DFT results

At the OFR2 level, C8H10 [#14] (under 1 GPa pressure) shows an electron effective mass of 2.08 m_e.
According to vdW-DF-cx, Sr2MgH6 [#164] (+1% [11-20] uniaxial strain) (remark: doubtful) has an electron effective mass of 0.41 m_e.
At the DFT-LDA level, K5AgO2Se [#123] (+1% [001] uniaxial strain) shows an electron effective mass of 0.48 m_e.
At the TM level, LaIrH6 [#166] shows an electron effective mass of 0.61 m_e.
According to r2SCAN meta-GGA, In4CO4 [#36] has an electron effective mass of 0.18 m_e.
At the TASK level, Rb2MgZn2S4 [#12] (remark: doubtful) shows an electron effective mass of 0.53 m_e.
At the r2SCAN meta-GGA level, NaSbTe2 [#160] shows an electron effective mass of 0.16 m_e.
According to HSE06 hybrid DFT, NaLiV2Se3S [#12] (under biaxial strain of -1.5% in the (001) plane) has an electron effective mass of 0.58 m_e.
At the TASK level, C8H6CrS4 [#2] (remark: doubtful) shows an electron effective mass of 2.19 m_e.
At the LAK level, NaIn2I3 [#71] shows an electron effective mass of 0.45 m_e.
At the optB86b-vdW level, K2CAs2 [#12] shows an electron effective mass of 1.19 m_e.
According to DFT (PBEsol), Hf2ZrTiO8 [#25] has an electron effective mass of 1.25 m_e.
At the DFT (PBEsol) level, Lu2SSe2 [Immm] (+1% uniaxial strain along [001]) shows an electron effective mass of 0.34 m_e.
At the DFT-LDA level, ordered NaSe0.5S0.5 [#186] (under biaxial strain of +1.6% in the (10-10) plane) shows an electron effective mass of 0.29 m_e.
At the r2SCAN meta-GGA level, GeSi13 [#8] (-1.6% [010] uniaxial strain) shows an electron effective mass of 0.26 m_e.
According to HISS, C4H10F4GeS2 [#14] has an electron effective mass of 2.98 m_e.
According to r2SCAN+D3(BJ), CAl4Cl6O [#160] (under 1 GPa pressure) (remark: doubtful) has an electron effective mass of 1.41 m_e.
According to r2SCAN meta-GGA, zircon-type GdVO4 has an electron effective mass of 1.09 m_e.
According to r2SCAN+rVV10, ordered Mg0.25Hg0.75S [#160] has an electron effective mass of 0.05 m_e.
According to PBEsol+D3(BJ), BTe3O3F15 [P63/m] (-1.5% biaxial strain in the (0001) plane) has an electron effective mass of 1.57 m_e.
At the rVV10 level, C31H19N3 [#9] (under 1.5 GPa pressure) shows an electron effective mass of 4.80 m_e.
At the r2SCAN-L level, K4Ta3NbO12 [#229] shows an electron effective mass of 0.43 m_e.
According to GLLB-SC, K2LiGaF6 [#225] (under 10 GPa pressure) has an electron effective mass of 0.86 m_e.
According to TM, LuAgSSe [#12] has an electron effective mass of 0.86 m_e.